Simulation summary

DFT-r2SCAN run on interstitially incorporated Hf in amorphous Pd₈₀Si₂₀, initial guess: largest voids, structure relaxed, mean across sites (remark: a learned potential made the glass) finished: Bader charge of Hf at its equilibrium site = 1.87 e, atomic volume of Hf at its relaxed site from Bader analysis = 12.3 Å3, magnetic moment of Hf at its equilibrium site = 0 Bohr magnetons, dNN of Hf at its relaxed site = 2.60 Å
r2SCAN on r2SCAN+rVV10 geometries run on non-crystalline HfO₂ carrying 6.7 OH per nm² of surface, surface Hf atom (bonded to 5 O, and to O of the adsorbate; 2.9 Å below the adsorbate-free surface's top heavy atom) beside intact adsorbed Ti(OMe)4, adsorbed at an areal density of 0.84/nm² (remark: one small patch, and a learned potential made the glass; a bond of the surface opens) finished: Bader charge on Hf in the ground state = 2.62 e, q_Bader(Hf) with the core hole (hole charge included) = 2.76 e
DFT-r2SCAN run on AlOs (Pm-3m), Hf_Os defect finished: QTAIM atomic charge q(Hf) = 1.35 e, Hf magnetic moment = 0 Bohr magnetons, defect relaxation volume = 9.0 Å3, shortest Hf-Al interatomic distance = 2.76 Å, shortest Hf-Os interatomic distance = 2.91 Å
DFT-r2SCAN run on rhombohedral LaAlO3 (R-3c), Hf on Al's site next to Si on Al's site, charge +2, atom: Hf with 6 O at 2.01 to 2.06 Å, part of the defect finished: ground-state Bader charge of Hf = 2.53 e